DFT results

We ran r2SCAN meta-GGA on a Ta atom (bonded to 1 H at 1.91 Å, 5 N at 2.08 to 2.48 Å and 1 Ta at 2.84 Å; bonded to the added H; in the electrode's outer plane) at interstitial H (1.8 Å into the monoclinic HfO2(001) from the electrode's outer plane) in a stack of TaN(001)/m-HfO2(001)/TaN(001) stack (remark: one small model of the interface; the stack has a lower, rebuilt form) and found that its Bader charge of Ta (ground state) is 1.80 e.

We ran r2SCAN ΔSCF on r2SCAN+rVV10 geometries on a C atom (in C2H6N; bonded to 3 H and N; one of 2 alike) of reacted W(NtBu)2(NMe2)2 (split into C10H24N3W (on Mo) and C2H6N (on Mo)) on clean Mo(110) (coverage 0.65 per nm²) (remark: its lab check passed, but had no case like this; other products may be lower) and found that its core-level C 1s binding energy (from the Fermi level, calibrated to one measured line) is 285.49 eV.

When the reaction 1/2 Cl2(g) → Cl(surface) on 4H polytype SiC(11-20), adsorbed Cl coverage 1.9 nm⁻² on the initially clean surface (1.07 nm² cell) is calculated with rev-vdW-DF2//r2SCAN+rVV10 (remark: r2SCAN+rVV10 missed its lab check on metals), the mean reaction energy (from zero up to this coverage) is -2.17 eV.

When the surface reaction (CH3)2NNH2_ads → CH3N(CH2)NH2_ads + H_ads on Ru(0001) with 9.8 × 10¹⁴ cm⁻² of preadsorbed O (1.02 nm² cell) is calculated with RPBE//rev-vdW-DF2, the activation barrier from the adsorbed reactant is 1.10 eV and the energy of the transition state less that on the clean surface, both relative to the gas is 0.43 eV.

We ran r2SCAN meta-GGA on an In atom (bonded to 5 O at 2.06 to 2.33 Å) in a-InGaZnO (In:Ga:Zn = 4:1:1) (defect-free, quenched sample 7) (remark: such values missed their lab check, which had only other elements; a learned potential made the glass) and found that its quadrupole coupling C_Q of ¹¹⁵In is -200 MHz and its field-gradient asymmetry η is 0.77.

When interstitial N diffusion in rutile SnO2 [#136] (path: the lowest for long-range travel along one line, charge +1) is calculated with GGA-PBEsol (remark: a change of spin could lower the barrier; a rival form or path lies close; the supercell may bias an open shell's anisotropy; not checked against measurements), the lowest principal value of the saddle's elastic dipole less the ground state's orientation average (positive if it expands the crystal) is -7.7 eV, the middle principal value of the saddle's elastic dipole less the ground state's orientation average (positive if it expands the crystal) is -6.9 eV and the highest principal value of the saddle's elastic dipole less the ground state's orientation average (positive if it expands the crystal) is 0.5 eV.

When a C atom (in C4H12HfN2; bonded to 3 H and N; one of 4 alike) of the adsorbed product of the step Hf(NMe2)3* → Hf(NMe2)2* + NMe2* (earlier: Hf(NMe2)4 dissociates at its bond to NMe2) on bare anatase TiO2(101) (coverage 0.86 per nm²) is calculated with HSE06 ΔSCF on r2SCAN+rVV10 geometries (remark: not checked against measurements; the product may have lower forms), the core-level C 1s binding-energy shift (relative to C bonded to 3 H and N in gaseous Hf(NMe2)4, a mean over 8 such atoms) is -0.38 eV.

We ran r2SCAN+rVV10 on Y–Gd co-doped polar o-phase ZrO2 (Pca2_1) with Y on 3.12% and Gd on 3.12% of cation sites, compensated by vacancies on 1.56% of O sites (stress-free, one quasi-random Zr30YGdO63 cell, uniform polarization reversal through the tetragonal structure) (remark: not checked against measurements) and found that its switching barrier is 32.8 meV per formula unit, its energy of the reversed state relative to the start, with the dopants left in place is 17.2 meV per formula unit and its spontaneous polarization (half the charge switched along c) is 47.8 μC/cm².

When Ga adatom on free-standing 1L 1H-WSe2 with a V_W + 3V_Se defect complex of adjacent sites, cut from the upper face is calculated with rev-vdW-DF2 on r2SCAN+rVV10 geometries (remark: the same calculation in r2SCAN+rVV10 missed its lab check), the binding energy (at its deepest site, against the free atom, positive if bound) is 2.81 eV, the energy relative to the free atom (at the transition state for passing through) is -2.04 eV, the energy relative to an adatom on the pristine sheet (at its deepest site) is -1.85 eV and the energy relative to an adatom on the pristine sheet (at the transition state for passing through) is -1.08 eV.

We ran r2SCAN+rVV10 on the reaction GeH3SiH3(g) → GeH2SiH3* + H* (dissociative adsorption; GeH2SiH3 goes to the Si adatom and H to the Si rest atom) at an adatom and the nearest rest atom (bare Si and bare Si) on clean Si(111)-2×2 with adatoms (1.54 nm² cell) (remark: not checked against measurements) and found that its adsorption energy before reaction (negative if bound) is -0.35 eV and its reaction energy (from the separated reactants to the product) is -2.13 eV.

We ran HSE06 hybrid DFT on a Ga vacancy near the interface of a HfO2 layer on a GaN(0001) substrate (3.5 Å into the GaN from interface 1, the Ga face, (0001), of GaN against HfO2, at a site bonded to 4 N, Fermi level at the VBM of GaN, against α-Ga) (remark: one site in one model; the defect moves or rebonds away from this site; includes a wider rearrangement of the stack; a hybrid's energy for a metal is a doubtful reference; not checked against measurements) and found that its formation energy (charge +3) is 1.96 eV and its formation energy (charge +2) is 3.28 eV.

When ligand loss on Rh(100) (Rh(acac)3* → Rh(acac)2* + acac*) (acac: acetylacetonate) is calculated with rev-vdW-DF2 (remark: this method missed its lab check; DFT didn't follow the whole path), the activation barrier from the adsorbed reactant is 0.63 eV and the energy of the transition state relative to the gas-phase reactant is -2.22 eV.

We ran transition-state theory on r2SCAN+rVV10 on the reaction OH* + H* → H2O(g) (recombinative desorption) at two neighbouring top atoms (Al-OH and Al-H) on otherwise H-covered AlN(0001) (H on three top atoms in four, 1.00 nm² cell) (remark: this method missed its lab check on barriers; a higher saddle may lie on the way; the products lie above the transition state) and found that its log10 of the rate constant of crossing the barrier in s⁻¹ (1100 °C) is 4.7, its log10 of the rate constant of crossing the barrier in s⁻¹ (1350 °C) is 6.0 and its log10 of the rate constant of crossing the barrier in s⁻¹ (1600 °C) is 6.9.

We ran GGA-PBEsol on the band of the C-H stretch of CH bonded to two C and Hf (10 modes per cell) at the reacting site after the step O-H* + HfCp2Cl2 → O-Hf(C5H5)2Cl* + HCl on α-cristobalite SiO2(101) with 4.9 single silanols per nm² (1.6 nm² cell) (remark: not checked against measurements; the product may have lower forms) and found that its infrared intensity (per cell, field normal to the surface) is 20 km/mol.

We ran r2SCAN+rVV10 on a ferroelectric o-phase (Pca21) Hf0.5Zr0.5O2 (001) layer between two grounded Ti-terminated TiN (111) contacts (8 cation planes thick, ordered alloy, rock-salt TiN strained to fit the film, single domain, polarization counted from cubic fluorite, with Ge in place of all the outermost cations at its top interface, polarized away from the top interface) (remark: not checked against measurements; an interface reacted; the film became distorted at an interface) and found that its out-of-plane polarization in the film's middle as a share of the bulk's is 60 %.

We ran optB88-vdW//rev-vdW-DF2 on the reaction Ru(EtCp)2* + H* → Ru(EtCp)* + EtCpH* on Al/Ru-terminated RuAl(110) (EtCpH: 1-ethylcyclopentadiene) (remark: this method puts whole depositions too far uphill) and found that its reaction energy (each species adsorbed separately) is -1.41 eV.

When Bi substituting for Ba (Bi_Ba) in rhombohedral BaTiO3 [#160] (with the pure elements as reservoirs) is calculated with rev-vdW-DF2 with HSE06 band edges (remark: not checked against measurements), the formation energy with Fermi level in mid gap is 4.20 eV and the most stable charge with Fermi level in mid gap is 1 e.

We ran r2SCAN-D4//ωB97X-D3(BJ) on the gas-phase reaction HfCp2Cl2 + SiH(OSiH3)3 → HfHCpCl2 + Si(OSiH3)3(cyclo[CHCHCHCHCH]) (second reactant: a molecular model of a hydride; surface modeled: silica) (remark: not checked against measurements) and found that its reaction enthalpy at 298 K is 131.6 kJ/mol.

When an O atom (neighbours Zn at 1.87 Å (which has 4 O), Zn at 2.01 Å (4 O), Zn at 2.01 Å (4 O), Zn at 2.08 Å (4 O)) in amorphous Ga-Zn oxide (Ga:Zn = 1:1) (defect-free, quenched sample 8, rearranged to a lower form, 1 eV broadening, energy scale calibrated to ZnO's measured peak) is calculated with r2SCAN with a full core hole (remark: such values missed their lab check; a learned potential made the glass), the onset of the O K-edge absorption (where the cross-section reaches 0.25 Mb) is 532.03 eV, the centroid of the O K-edge absorption (over 528 to 548 eV) is 538.83 eV, the peak energy of the O K-edge absorption (1st of 3 peaks) is 535.0 eV, the peak energy of the O K-edge absorption (2nd of 3 peaks) is 538.2 eV and the peak energy of the O K-edge absorption (3rd of 3 peaks) is 544.6 eV.

We ran RPBE//rev-vdW-DF2 on the reaction Hf(cyclo[CCHCHCHCH])(NH)* → Hf(cyclo[CCHCHCHCH])* + NH* on Hf/N-terminated HfN(100) and found that its activation barrier from the adsorbed reactant is 2.33 eV.

We ran PBE0-D3(BJ)/SMD//B3LYP-D4 with no outer waters and a literature proton hydration energy on the aqueous ionization of [Co(C4H4O6)(H2O)4]⁺ to [Co(C4H3O6)(H2O)3] and H⁺ accompanied by H2O loss (ligand, in any protonation state: L-tartrate) (remark: the same calculation in ωB97M-V/SMD missed its lab check; the method's mean absolute error on like measurements is 4.1 log units) and found that its pKa at 25 °C is -1.6.

When the S-Si pair (S_O–Si_Hf) in monoclinic HfO2 (charge +1, spin 1/2, on the O site with 4 Hf at a mean 2.20 Å, about C1 symmetry, nucleus: Hf with 6 O at 1.99 to 2.22 Å and 1 S at 2.57 Å, 2.57 Å from the atom with the most spin) is calculated with DD-PBE0 on HSE06 geometries (remark: this charge is never the stable one; the isotropic part lacks core polarization), the isotropic ¹⁷⁷Hf hyperfine coupling a is 4.47 MHz and the axial ¹⁷⁷Hf hyperfine coupling b (A∥ = a + 2b) is 4.30 MHz.

When a C atom (bonded to H and 2 C, and to Si of the surface) of adsorbed MgCp2 (with a ligand detached from its metal) on clean (010) face of orthorhombic NiSi (Pnma, shortest axis b) (coverage 0.89 per nm²) is calculated with RPBE ΔSCF on r2SCAN+rVV10 geometries (remark: not checked against measurements; the thin slab distorts; the surface is metastable, as it has a lower form; partly dissociated, with a bond stretched by over 18%; at best metastable, as a reacted form is lower), the core-level C 1s binding-energy shift (relative to C bonded to H, 2 C and Mg in gaseous MgCp2, after adding the adsorbate-free surface's work function) is -0.99 eV.

When the 15 O atoms (those within 4 Å of the defect) at an O vacancy holding one H (charge -1; as H on metal; the missing O was bonded to 2 In and 1 Zn; nearest metals In at 1.8 Å, In at 1.9 Å, Zn at 2.2 Å, Ga at 2.8 Å and Ga at 3.0 Å) in amorphous InGaZnO4 (a-InGaZnO4) is calculated with r2SCAN meta-GGA (remark: not checked against measurements; a learned potential made the glass; the structure isn't a minimum in HSE06; it may ionize in a larger cell; metals trap two of the electrons, and in HSE06 such forms are almost never as stable as charge +1; without the cell's charged background, about 0.2 eV higher per unit of positive charge), the mean initial-state O 1s binding-energy shift (relative to the same atoms without the defect) is -0.10 eV.

We ran r2SCAN+rVV10 on zb-GaN (F-43m) (110) free-standing film of 10 cation layers (indexed on a 4.5 × 4.5 × 4.5 Å cell, 2×2 cell, with 3 H2O taken up on each face per 57 Å² cell) (remark: not checked against measurements; sensitive to the arrangement of H; the k-mesh can miss a band edge) and found that its electron affinity (from the bulk band edge, mean of both faces) is 3.79 eV.

We ran optB88-vdW//rev-vdW-DF2 on the CHC(O)CC(O)O + O → CC(O)CC(O)O + OH reaction with all species adsorbed on Ir(100) (remark: not checked against measurements) and found that its reaction energy (each species adsorbed separately) is 0.25 eV.

When the etch step (*C)2CH2 → the surface without it + CH2(g) (CH2 leaving; once the site has reacted with 1 H2) on diamond(111) fully capped with H (one H per top C, 1.0 ML) (0.88 nm² cell) is calculated with HSE06-D3(BJ)//r2SCAN+rVV10 (remark: r2SCAN+rVV10 missed its lab check on desorption), the reaction energy (to the separated products) is 4.20 eV.

We ran GGA-PBEsol on (Mg, W) co-doped SrHfO3 perovskite (1 Mg and 1 W on Hf sites per 8 f.u.) (lowest arrangement found, stress-free, space group P-1, pseudocubic axes a ≤ b ≤ c) (remark: not checked against measurements) and found that its lattice constant a is 4.043 Å, its lattice constant b is 4.046 Å, its lattice constant c is 4.053 Å, its volume per formula unit is 66.29 Å³, its mean bond angle at the anions that join octahedra is 158.1 degrees and its largest deviation of a cell angle from 90° is 0.3 degrees.

We ran PBE0-D3(BJ) on r2SCAN+rVV10 geometries on one Ar atom in non-crystalline WO3 (remark: not checked against measurements; a learned potential made the glass; its cells are open ones, with large voids; in some cells counted from a lower form of the glass) and found that its solution energy at the lowest site (from the free gas, negative if bound, median over 3 cells) is -0.24 eV.

When an ordered monolayer of the phosphonic acid C7H9O3P (R-PO(OH)2 → RPO3H* + ½ H2, R = benzyl) on clean Au(111) is calculated with BEEF-vdW on rev-vdW-DF2 geometries (remark: not checked against measurements; without the herringbone reconstruction; a small difference, which magnifies errors), the reaction energy per added molecule (on going from 3.43 to 3.92 per nm², negative if favourable) is 0.7 eV and the reaction energy per added molecule (on going from 3.92 to 4.58 per nm², negative if favourable) is -0.4 eV.

We ran HSE06 hybrid DFT on the Ge-Zn pair (Ge_Al–Zn_Al) in alpha-Al2O3 (charge +1, spin 1/2, about C1 symmetry, nucleus: O with 3 Al at 1.85 to 1.95 Å and 1 Zn at 1.93 Å, 2.7 Å from the atom with the most spin) and found that its net p spin on the atom (in its PAW sphere) is 0.136 electrons.

When Ni substituting for B (Ni_B) in BN [#216] (charge -1, spin 1, about Cs symmetry, nucleus: Ni with 4 N at 1.81 to 1.82 Å, part of the defect and with the most spin) is calculated with HSE06 hybrid DFT (remark: not checked against measurements), the quadrupole coupling eQVzz/h of ⁶¹Ni is -61.5 MHz and the field-gradient asymmetry η is 0.33.